{"formula": "intermetallic Ag₃Cu₃Al₂", "sg": "R3̄m", "xc": "SevenNet-l3i5 (machine-learned potential)", "lowest optical phonon frequency at Γ (imaginary shown as negative) [1/cm]": 48.45}
{"formula": "InAl3As4", "sg": "R3m", "case": "+1.6% biaxial strain in the (0001) plane, other dimensions held", "xc": "SevenNet-l3i5 (machine-learned potential)", "strain energy [meV per atom]": 5.603, "avg. in-plane stress (+ = tension) [GPa]": 2.159}
{"formula": "Co₂PtNiSi₄ (cobalt platinum nickel silicide)", "sg": "Pm", "xc": "DFT-PBE", "ΔH_f [eV per atom]": -0.58}
{"formula": "L12 PtNi3", "sg": "Pm-3m", "case": "at 6 GPa", "xc": "TPSS", "mean atomic volume [A^3/atom]": 11.6}
{"formula": "ZrTiVN (zirconium titanium vanadium nitride)", "sg": "P6̄m2", "xc": "PET-OMAD-S (machine-learned potential)", "mean atomic volume [A^3/atom]": 14.0}
{"formula": "Hf₃S₄Se₂", "case": "two-dimensional crystal, -0.5% uniaxial strain in its plane, at right angles to a shortest lattice vector", "xc": "PBE0@PBE", "computed lowest direct bandgap [eV]": 2.697}
{"formula": "Sr₂MgReO₆ (strontium magnesium rhenium oxide)", "sg": "Fm3̄m", "case": "+3.6% shear strain between [001] and [110]", "xc": "DFT-PBEsol", "N(E) within ~0.2 eV of E_F [states/eV per atom]": 0.394, "spin polarization near the Fermi level [%]": 57.86, "max. atomic spin moment m_s [Bohr magnetons]": 0.578}
{"formula": "ordered Ge₀.₂Si₀.₈", "sg": "R3̄m", "xc": "DFT-PBE", "mean atomic volume [A^3/atom]": 21.0}
{"formula": "WMoSTe3", "sg": "P3m1", "case": "+1% biaxial strain in the (0001) plane", "xc": "DFT (LDA)", "remark": "doubtful: the gap is so narrow that the bands may be crossed or inverted", "computed lowest direct bandgap [eV]": 0.316}
{"formula": "Ge₂HfZrO₆", "sg": "P4/mmm", "xc": "DFT-PBEsol", "remark": "doubtful", "electron effective mass [m_e]": 0.27}
{"formula": "Cd₃PbS₃Se", "sg": "P3m1", "xc": "PET-MAD-S 1.6 (machine-learned potential)", "lowest optical phonon frequency at Γ (imaginary shown as negative) [1/cm]": -32.07}
{"formula": "rock-salt VC", "sg": "Fm-3m", "xc": "r2SCAN+rVV10", "N(E) within ~0.2 eV of E_F [states/eV per atom]": 0.535, "⟨v_F⟩ [10⁵ m/s]": 4.917, "intraband plasma frequency ω_p (isotropic average) [eV]": 6.339, "ρ_0λ averaged over transport directions [10⁻¹⁶ Ω m²]": 6.357}